Simulation summary

Formula & Space group & Case & Method & Remark & Result \\
\hline
zinc-blende CdTe & F-43m & interstitial Li & DD-RSH-CAM & a lower state may be missing; this method missed its lab check & highest thermodynamically stable charge state 1 e; q$_{min}$ (lowest stable charge state) 0.00 e \\
rhombohedral BaTiO$_3$ & R3m, no. 160 & Br$_{\mathrm{O}}$ & DFT-HSE06 & a further charge may be stable; this method missed its lab check & highest thermodynamically stable charge state 1 e; q$_{min}$ (lowest stable charge state) 0.00 e \\
orthorhombic ordered Mg$_{0.5}$Zn$_{0.5}$O & Pmc2$_1$, no. 26 & N$_{\mathrm{O}}$, an ordered alloy, on the 2a site with 2 Mg + 2 Zn neighbours at a mean 1.98 Å & DD-RSH-CAM & a further charge may be stable; this method missed its lab check & highest thermodynamically stable charge state 5 e; q$_{min}$ (lowest stable charge state) -1 e \\
zinc-blende InSb & F-43m, no. 216 & Ca$_{\mathrm{In}}$ & DFT-HSE06 & a charge may not be stable; this method missed its lab check & highest thermodynamically stable charge state 0.00 e; q$_{min}$ (lowest stable charge state) -1 e \\
tetragonal PbTiO3 & P4mm & Ir on Pb's site & DD-RSH-CAM & - & highest thermodynamically stable charge state 2 e; q$_{min}$ (lowest stable charge state) -1 e \\
monoclinic ordered Sc$_{0.125}$Al$_{0.875}$N & Cm, no. 8 & O$_{\mathrm{i}}$, an ordered alloy & DFT-HSE06 & a lower state may be missing; this method missed its lab check & highest thermodynamically stable charge state 1 e \\
galena (PbS) & - & K$_{\mathrm{Pb}}$ & DFT-HSE06 & this method missed its lab check & highest thermodynamically stable charge state 0.00 e; q$_{min}$ (lowest stable charge state) -1 e \\
Ga3AlP4 & P-43m & Ce on Al's site, an ordered alloy & r²SCAN with HSE06 band edges & not checked against measurements & highest thermodynamically stable charge state 1 e; q$_{min}$ (lowest stable charge state) 0.00 e \\
zinc-blende ZnS & F-43m, no. 216 & Sb$_{\mathrm{Zn}}$ & r²SCAN with HSE06 band edges & a charge may not be stable; a further charge may be stable & highest thermodynamically stable charge state 3 e \\
rhombohedral perovskite LaAlO$_3$ & - & Rh$_{\mathrm{La}}$ & r²SCAN with HSE06 band edges & a further charge may be stable & highest thermodynamically stable charge state 2 e \\
orthorhombic Si$_2$CN$_4$ & Aea2, no. 41 & Rh$_{\mathrm{C}}$ & DFT-HSE06 & - & highest thermodynamically stable charge state 1 e \\
cubic ordered Ga$_{0.875}$Al$_{0.125}$As & F-43m, no. 216 & C$_{\mathrm{As}}$, an ordered alloy, on the 16e site with 1 Al + 3 Ga neighbours at a mean 2.45 Å & DD-RSH-CAM & this method missed its lab check & highest thermodynamically stable charge state 0.00 e; q$_{min}$ (lowest stable charge state) -1 e \\
ordered Hf$_{0.5}$Zr$_{0.5}$O$_2$ & P2$_1$, no. 4 & Sc$_{\mathrm{Zr}}$, an ordered alloy & r²SCAN with HSE06 band edges & this method missed its lab check & highest thermodynamically stable charge state 1 e; q$_{min}$ (lowest stable charge state) -1 e \\
tetragonal ordered Mg$_{0.5}$Zn$_{0.5}$Se & P-4m2, no. 115 & Ag$_{\mathrm{Mg}}$, an ordered alloy & r²SCAN+rVV10 with HSE06 band edges & a further charge may be stable; this method missed its lab check & highest thermodynamically stable charge state 0.00 e; q$_{min}$ (lowest stable charge state) -1 e \\
CdI2-type HfS$_2$ & - & Pd$_{\mathrm{Hf}}$ & r²SCAN+rVV10 with HSE06 band edges & a further charge may be stable & highest thermodynamically stable charge state 0.00 e \\
cubic ordered AlSb$_{0.75}$As$_{0.25}$ & P-43m, no. 215 & B$_{\mathrm{As}}$, an ordered alloy & DD-RSH-CAM & - & highest thermodynamically stable charge state 0.00 e; q$_{min}$ (lowest stable charge state) -2 e \\